First-principles data

[HISS] NiPd2Zn in Fm-3m, using the NiAu2Zn cell parameters: electronic density of states near the Fermi level (within about 0.2 eV) = 0.612 states/eV per atom, spin polarization near the Fermi level = -81.21 %, max. atomic spin moment ms = 1.121 μB